{"formula": "monoclinic Ga₂O₃", "case": "In substituting for Ga neighboring In substituting for Ga (In_Ga–In_Ga), net charge 0, at the Ga lattice position having 6 O atoms 1.94 to 2.07 Å away", "xc": "r2SCAN", "remark": "such values missed their lab check, which had only other elements", "initial-state Ga 2p binding-energy shift from the perfect crystal (mean over 2 atoms 2.7 Å from the defect's centre) [eV]": -0.04, "initial-state Ga 2p binding-energy shift from the perfect crystal (mean over 2 atoms 4.1 Å from the defect's centre) [eV]": -0.04}